crystal & system & method & remark & result \\
\hline
zb-AlN:B,La with B on 8.33% and La on 8.33% of cation sites & stress-free, Al40B4La4N48 SQS supercell, one configuration & GGA-PBEsol & not checked against measurements & lattice constant a 4.422 Å \\
zinc blende BeO with Zn on 33.3% of the cation sites & stress-free, one quasi-random Be32Zn16O48 cell & DFT-LDA & not checked against measurements & lattice constant a 4.003 Å \\
layered hexagonal AlN (layers constrained to be planar) co-doped with 2.08% Ti on the cation sublattice and 2.08% C on the anion sublattice & stress-free, Al47TiCN47 SQS supercell, one configuration & r2SCAN+rVV10 & not checked against measurements & lattice constant a 3.296 Å; c 4.145 Å \\
BaTiO3-based perovskite alloy with 2 Nd on the Ba sublattice and 2 Al on the Ti sublattice per 8 formula units & a single stress-free quasirandom cell with Cm symmetry, pseudocubic lattice constants a ≤ b ≤ c & DFT-LDA & not checked against measurements & a 3.887 Å; b-axis lattice constant 3.893 Å; lattice constant c 3.893 Å; volume per formula unit 58.89 Å^3; ⟨B–X–B⟩ angle (B = octahedral cation, X = bridging anion) 175.6 °; largest cell-angle deviation Δθ_max from 90° 0.1 ° \\
Ga-Gd co-doped h-BN-like AlN (16.7% Ga, 16.7% Gd of cation sites), constrained to be planar & stress-free, Al32Ga8Gd8N48 SQS supercell, one configuration & r²SCAN & not checked against measurements & lattice constant a 3.429 Å; c 4.453 Å \\
rock-salt AlN co-doped with 4.17 at.% Sr and 4.17 at.% Si (cation basis) & stress-free, Al44Sr2Si2N48 SQS supercell, one configuration & GGA-PBEsol & not checked against measurements & lattice constant a 4.103 Å \\
rock salt AlN with P on 4.17% of the anion sites & relaxed lattice, Al48P2N46 simulation cell & DFT-LDA & not checked against measurements & lattice constant a 4.064 Å \\
NaCl-type Al0.75Sc0.25N with calcium substituting for 4.17% of the cations and oxygen for 4.17% of the anions & stress-free, Al34Sc12Ca2N46O2 SQS supercell, one configuration & r²SCAN & not checked against measurements & lattice constant a 4.212 Å \\
zinc blende Zn0.67Mg0.33O with Al on 4.17% of the cation sites and compensating vacancies on 2.08% of the cation sites & stress-free, one quasi-random Zn29Mg16Al2O48 cell & r2SCAN+rVV10 & not checked against measurements & lattice constant a 4.534 Å \\
polar orthorhombic (Pca21) Hf0.5Zr0.5O2 with La on 12.5% of the cation sites and Mo on 6.25% of the cation sites & stress-free, one quasi-random Hf13Zr13La4Mo2O64 cell & r²SCAN & not checked against measurements & lattice constant a 5.368 Å; b lattice parameter 5.136 Å; c 5.159 Å \\
polar orthorhombic HfO2 (No. 29) with La on 12.5% of cation sites, filling adjacent cation planes perpendicular to the b axis one after another, and compensating vacancies on 3.12% of O sites & relaxed lattice, Hf28La4O62 simulation cell & GGA-PBEsol & not checked against measurements & lattice constant a 5.265 Å; b lattice parameter 5.105 Å; c 5.119 Å \\
layered hexagonal (held flat) AlN with Li on 4.17% of the cation sites and P on 4.17% of the cation sites & stress-free, one quasi-random Al44Li2P2N48 cell & GGA-PBEsol & not checked against measurements & lattice constant a 3.295 Å; c 4.135 Å \\
a (110) superlattice of perovskite BaTiO3 and BaZrO3 & 2 and 2 cation planes in turn, stress-free, space group Pma2, pseudocubic axes a ≤ b & r2SCAN+rVV10 & not checked against measurements & a 4.072 Å; b-axis lattice constant 4.072 Å; lattice constant c 4.171 Å; volume per formula unit 69.17 Å^3; ⟨B–X–B⟩ angle (B = octahedral cation, X = bridging anion) 175.7 °; largest cell-angle deviation Δθ_max from 90° 0.1 ° \\
rutile TiO2 with 2 Y for Ti and 1 O vacancy in 8 formula units & lowest arrangement found, (110) film clamped to the lattice of RuO2, space group Cm, the ideal rutile cell's axes a ≤ b & GGA-PBEsol & not checked against measurements; the rutile cell may be better seen as another phase, as it has trigonal-prismatic sites; the rutile cell is partly reconstructed; for one orientation of the dopants; the film keeps a shear from its dopants' order & a 4.685 Å; b-axis lattice constant 4.898 Å; lattice constant c 3.100 Å \\
rutile-type TiO2 with 1 Mg and 1 W substituted on the Ti sublattice per 16-formula-unit cell & minimum-energy configuration among those tried, full stress relaxation, space group 42, ideal-rutile a ≤ b & GGA-PBEsol & not checked against measurements & a 4.606 Å; b-axis lattice constant 4.606 Å; lattice constant c 2.948 Å; volume per formula unit 31.28 Å^3; largest cell-angle deviation Δθ_max from 90° 0.2 ° \\
rock-salt AlN co-doped with 8.33 at.% B and 8.33 at.% Y (cation basis) & stress-free, Al40B4Y4N48 SQS supercell, one configuration & GGA-PBEsol & not checked against measurements & lattice constant a 4.155 Å \\